Formula & Symmetry & Functional & Lattice parameter a [Å] & Unit-cell parameter c [Å] & Density ρ [g/cm³] & Nearest-neighbor distance averaged over all atoms [Å] \\
\hline
SnHfSi2O8 & I-4m2, no. 119 & DFT-PBEsol & 6.552 & 6.012 & 6.194 & 1.713 \\